We ran r2SCAN+U on SrBiCoSbO6 (Ama2) and found that its ρ_calc is 6.24 g/cm^3 and its energy above the convex hull of competing phases is 130 meV/atom.
We ran r2SCAN on the (301) surface of Na2HgZnBr4 (I-42m) and found that its surface energy per unit area is 0.08 J/m2.
We ran r2SCAN+rVV10 on AlO4N (P63, no. 173) and found that its average volume per atom is 13.5 A^3/atom.
We ran r2SCANh on FeLi2F4 (Pbam, no. 55) and found that its theoretical VBM–CBM gap is 2.87 eV.
When Al8Fe4Tm (I4/mmm, no. 139) is calculated with r2SCAN, the average volume per atom is 14.4 A^3/atom.
When Hg4SiO4 (C2/c) is calculated with r2SCAN+rVV10, the ρ_calc is 9.70 g/cm^3, the energy above the convex hull of competing phases is 25 meV/atom and the cohesion energy is 3.35 eV atom⁻¹.
We ran r2SCAN+U on CaNiIn2O5 (C2/m) and found that its theoretical E_g^dir is 2.31 eV.
When ScLiTe2 (R-3m, no. 166) is calculated with HSE06, the theoretical VBM–CBM gap is 1.25 eV.
When CoV2O5 (C2/c) is calculated with r2SCAN+U, the altermagnetic (AM) stabilisation energy ΔE = min(E_non-AM) − min(E_AM) is -17.2 meV per magnetic atom.
We ran HSE06 on NaCuMn2Se3 (Cmcm) and found that its theoretical E_g^dir is 1.65 eV.
We ran r2SCAN on BaZnSbTe4 (P21/c) and found that its average volume per atom is 35.6 A^3/atom.
When Mg15CaSi8 (Pm, no. 6) is calculated with r2SCAN, the average volume per atom is 19.9 A^3/atom.
When Fe3TiScSi (P63mc, no. 186) is calculated with r2SCAN, the theoretical VBM–CBM gap is 0.00 eV.
When AlCoO3 (R-3, no. 148) is calculated with r2SCAN+U, the ρ_calc is 5.21 g/cm^3 and the energy above the convex hull of competing phases is 48 meV/atom.
We ran revTPSS on GaMn6Ge (P4/mmm, no. 123) and found that its average volume per atom is 12.1 A^3/atom.
We ran r2SCAN on Be3P2 (beryllium phosphide) (I41/acd, no. 142) and found that its net magnetic moment μ is 0.00 Bohr magnetons per atom.